| formula | system | method | remark | quadrupole coupling C_Q of ⁶⁷Zn [MHz] | field-gradient asymmetry η |
|---|---|---|---|---|---|
| amorphous InGaZnO4 | Zn atom (bonded to 4 O and 1 H; to 4 O without the defect; 1.65 Å from the defect) at an O vacancy holding two H (charge 0; as two H on metals; the missing O was bonded to 1 Ga and 2 Zn; nearest metals Zn at 1.5 Å, Zn at 2.7 Å, Zn at 2.8 Å, Zn at 3.5 Å and Ga at 3.5 Å) | DFT (r2SCAN) | such values missed their lab check; a learned potential made the glass; the structure isn't a minimum in HSE06; includes a lasting rearrangement of the glass; the sign means little, as η is near 1 | -16.1 | 0.92 |